First-principles data

1. CsNbCl₆ (#166): r2SCAN+D3(BJ) (remark: doubtful) hole mass (harmonic mean over directions) 2.029 m_e
2. Sn₂SiS₃Se₃ (#156): rVV10 hole mass (harmonic mean over directions) 0.630 m_e, shear modulus (Hill average) 17.87 GPa, Young's modulus (Hill average) 46.02 GPa, elastic constant C11 106.5 GPa, elastic constant C12 38.15 GPa
3. MnHg3Se4 (P-42m): HISS hole mass (harmonic mean over directions) 0.225 m_e, largest spin moment on one atom 4.600 μB
4. Sr2H3Br (P-3m1): DFT (PBEsol) hole mass (harmonic mean over directions) 0.277 m_e, shear modulus (Hill average) 24.77 GPa, Young's modulus (Hill average) 61.32 GPa, elastic constant C11 79.71 GPa, elastic constant C12 27.42 GPa, elastic constant C13 18.09 GPa
5. LiLaS2 (R3m): rSCAN hole mass (harmonic mean over directions) 0.865 m_e
6. Na₃TaS₂Se₂ (#42): vdW-DF2 hole mass (harmonic mean over directions) 0.815 m_e
7. Rb₂AuBi (#63): DFT (PBEsol) (remark: doubtful) hole mass (harmonic mean over directions) 1.173 m_e
8. AgAlSiTeSe₃ (#1): r2SCAN meta-GGA (remark: doubtful) hole mass (harmonic mean over directions) 1.131 m_e
9. Cd₃ZnSTe₃ (#160): DFT (PBEsol) (remark: doubtful: the gap is so narrow that the bands may be inverted) hole mass (harmonic mean over directions) 0.125 m_e
10. BaTiN₂ (#129): r2SCAN meta-GGA (remark: doubtful) hole mass (harmonic mean over directions) 0.848 m_e
11. AlAsO₄ (#13): AM05 hole mass (harmonic mean over directions) 1.808 m_e
12. In₃GaAl₂P₆ (#25): mBEEF hole mass (harmonic mean over directions) 0.271 m_e